With r2SCAN+rVV10, we obtain for cubic Nb3Sb2Te5 (Pm-3m) (no spin) a volume per atom of 24.0 Å³ per atom.
Calculations on tetragonal Pd4DyP2 (P4_2/mnm) with r2SCAN yield a density ρ of 9.70 g/cm³, an energy above the lowest-energy combination of other phases of 19 meV/atom and a DOS at E_F of 0.65 per eV per atom.
With r2SCAN, we obtain for rhombohedral Al3CoZr2 (R-3m) a theoretical bandgap of 0.00 eV.
With r2SCAN, we obtain for Lu17PdAl6O36 (P1) an E_form of -3.55 eV atom⁻¹.
Calculations on orthorhombic VTi7O16 (Immm) with r2SCANh yield a magnetization M of 0.00 μ_B/atom.
Calculations on cubic IrMo3 (Pm-3n) with PBEsol yield an incompressibility of 306 GPa.
With r2SCAN, we obtain for the (201) face of monoclinic IrRhLa3 (C2/m) a surface energy γ of 0.81 J/m².
With HSE06, we obtain for orthorhombic Ti2NdLiO6 (Pmc2_1) (remark: 4f levels left out) a theoretical bandgap of 4.78 eV.